Simulation summary

Ga6SbAs5 in #157, neutral As monovacancy (VAs) (site 1 of 2), cell size N_atoms = 36
functional: PBEsol0
net μ_spin per cell: 1 Bohr magnetons
maximum local spin moment: 0.049 Bohr magnetons

Ba2LaSbO6 in C2/m
functional: HSE06
calculated width of the largest electronic gap close to EF: 5.799 eV
calculated electronic gap between occupied and empty levels: 5.799 eV

Co-Ni-Al compound CoNi4Al5 in #12, (100) slab, film 11.7 angstroms in thickness
functional: HSEsol
density of states within about 0.2 eV of the Fermi energy: 0.358 states/eV per atom

Nb2AgF12 (niobium silver fluoride), O incorporated on the F sublattice (OF) (site 3 of 6) in a sheet, site fraction 1/24
functional: HSE06
remark: doubtful: it includes the strain energy of another functional's geometry
ΔE_sub: 2.89 eV

Mg-Fe-Rh compound MgFe4Rh5 in #123, (110) slab, film 6.3 angstroms in thickness
functional: PBEsol
calculated band gap: 0.00 eV

Mo3WS6Te2 in #6, neutral Te interstitial (Te_i), relative to the pure elements, supercell of 24 atoms
functional: rVV10
remark: doubtful: the cells may differ in a second way, such as a distortion that only some of them made, so their differences needn't come from the stated change
defect formation energy: 3.05 eV

Fe4GaAl3 in Pmmm
functional: PET-OMat-S (machine-learned potential)
volume per atom: 11.9 A^3/atom

GaInPAs in #160
functional: HSE06
calculated width of the largest electronic gap close to EF: 0.864 eV
calculated electronic gap between occupied and empty levels: 0.864 eV

WMo6 in I4/mmm, Nb substituting for Mo (site 3 of 3), 16.7% Nb
functional: optB88-vdW
density of states within about 0.4 eV of the Fermi energy: 0.566 states/eV per atom

ZnBa2O2Cl2 in #12, neutral Ba monovacancy (VBa), cell size N_atoms = 28
functional: DD-r2SCANH
calculated width of the largest electronic gap close to EF: 3.004 eV
calculated electronic gap between occupied and empty levels: 2.802 eV
net μ_spin per cell: 2 Bohr magnetons
maximum local spin moment: 0.797 Bohr magnetons

W-Mn-Ga compound WMn2Ga in #123, (110) slab, film 4.2 angstroms in thickness
functional: PBEsol
net magnetic moment μ: 0.77 μB/atom

GdSI in #59, atomically thin sheet, 1-layer slab
functional: PET-OMat-S+D3(BJ) (machine-learned potential)
cleavage energy Ecl: 0.22 J/m^2

TiCdTeO6 in #149, neutral O interstitial (O_i), cell size N_atoms = 27
functional: r²SCAN
largest host-atom relaxation distance: 0.539 Å

6H-Ta2Ba4O9 in #176, Cs incorporated on the Ba sublattice (CsBa) (site 2 of 3), site fraction 1/8
functional: r2SCAN+D3(BJ)
net μ_spin per cell: 1 Bohr magnetons
maximum local spin moment: 0.117 Bohr magnetons

InGaSe3 (indium gallium selenide) in #9
functional: HSE06
calculated width of the largest electronic gap close to EF: 1.795 eV
calculated electronic gap between occupied and empty levels: 1.795 eV

MgCuSi in P31m, neutral Cu-on-Si antisite (next to 6 Cu and 3 Mg), 27-atom cell
functional: r2SCAN+D3(BJ)
density of states within about 0.4 eV of the Fermi energy: 0.343 states/eV per atom

La3RuSn in P21/m, (010) surface, 3.6 Å film
functional: r²SCAN
density of states within about 0.2 eV of the Fermi energy: 1.200 states/eV per atom

Pt-Cu-Ga compound Pt5Cu2Ga in #55, (100) slab, film 13.4 angstroms in thickness
functional: HSE06
calculated band gap: 0.00 eV

MgZn2WN4 (magnesium zinc tungsten nitride) in #121, (100) slab, film 4.7 angstroms in thickness
functional: HSE06
calculated smallest valence-to-conduction band gap at the same k-point: 1.099 eV

K2VBr6 (potassium vanadium bromide), slab model of the (111) surface, around 12 Å in thickness, indices relative to the ordered structure's axes, outermost K exchanged for Cs
functional: HSE06
maximum local spin moment: 1.063 Bohr magnetons

Al2O3 (aluminum oxide) in #15, (010) slab, film 8.6 angstroms in thickness
functional: HSEsol
calculated band gap: 5.19 eV
experiment: bulk Al2O3 (phase not stated): band gap = 8.8 eV

Co-Ni-Al compound Co3Ni2Al5, slab model of the (101) surface, ~11 Å slab cut parallel to the {510} planes of the cubic parent structure
functional: r²SCAN
density of states within about 0.2 eV of the Fermi energy: 0.417 states/eV per atom
spin polarization near the Fermi level: 2.19 %
maximum local spin moment: 1.801 Bohr magnetons

MoSi2-type PdTi2, (101) slab, film 11.8 angstroms in thickness
functional: r2SCAN+SOC
calculated band gap: 0.00 eV

Y3N2 (yttrium nitride) in #166, (11-20) slab, film 3.5 angstroms in thickness
functional: r²SCAN
work function φ: 2.97 eV